rhombohedral InAsTe3 [R3m] by r2SCAN+rVV10 -> atomic volume 33 Å³/atom
triclinic Cr2MnO8 [P-1] by r2SCAN+U -> atomic volume 14 Å³/atom